GGA-PBEsol run on Al2 C1 N1 Ti2 (010) surface (space group Imm2, no. 44), film thickness 6.2 Å finished: surface energy = 1.4 J/m²
GGA-PBE run on In1 Na1 S2 (112̄0) surface (space group R3̄m, no. 166), film thickness 7.6 Å (remark: doubtful: it includes the strain energy of another functional's geometry) finished: surface energy = 0.4 J/m²
RPBE run on Nb1 Ta1 (110) surface (space group Pm3̄m, no. 221), film thickness 9.3 Å (remark: doubtful: it includes the strain energy of another functional's geometry) finished: surface energy = 2.0 J/m²
DFT-LDA run on Ge1 Si1 Sn2 (010) surface (space group Cm, no. 8), film thickness 11.0 Å (remark: doubtful: it includes the strain energy of another functional's geometry) finished: surface energy = 0.6 J/m²
PBEsol+D3(BJ) run on Al3 As2 P1 (100) surface (space group I4̄m2, no. 119), film thickness 6.0 Å (remark: doubtful: it includes the strain energy of another functional's geometry) finished: surface energy = 1.2 J/m²
DFT-LDA run on FeSi-type RhSn (001) surface, film thickness 7.6 Å finished: surface energy = 1.3 J/m²
PBE+D3 run on Al1 Ga2 P3 (100) surface (space group I4̄m2, no. 119), film thickness 5.8 Å (remark: doubtful: it includes the strain energy of another functional's geometry) finished: surface energy = 1.1 J/m²
GGA-PBEsol run on α-ZnP₂ (001) surface (space group P4₃2₁2, no. 96), film thickness 18.4 Å finished: surface energy = 0.6 J/m²
LDA+U run on cubic NiP₂ (001) surface, film thickness 13.5 Å (remark: doubtful: it includes the strain energy of another functional's geometry) finished: surface energy = 1.0 J/m²
GGA-PBE run on Mo1 N2 Ti1 (101̄0) surface (space group P3̄m1, no. 164), film thickness 5.0 Å finished: surface energy = 1.8 J/m²
SevenNet-l3i5+D3(BJ) (machine-learned potential) run on K1 O3 Sb1 (101̄1) surface (space group R3̄, no. 148), film thickness 18.2 Å finished: surface energy = 0.9 J/m²
GGA-PBEsol run on Be1 Mn1 V1 (010) surface (space group Ama2, no. 40), film thickness 3.9 Å (remark: doubtful) finished: surface energy = 3.2 J/m²
PBE+D4 run on BiSeCl (space group Pnma), (001) surface, 11.2 Å film (remark: doubtful: it includes the strain energy of another functional's geometry) finished: surface energy = 0.2 J/m²
GGA-PBEsol run on B2 CoAl (space group Pm-3m), (110) surface, 10.1 Å film (remark: doubtful: it includes the strain energy of another functional's geometry) finished: surface energy = 2.6 J/m²
rev-vdW-DF2 run on Li1 Sb1 Se2 (010) surface (space group P2₁/m, no. 11), film thickness 17.2 Å (remark: doubtful: it includes the strain energy of another functional's geometry) finished: surface energy = 0.2 J/m²
GGA-PBE run on Ge2 N2 O1 (010) surface (space group Cmc2₁, no. 36), film thickness 8.8 Å finished: surface energy = 1.4 J/m²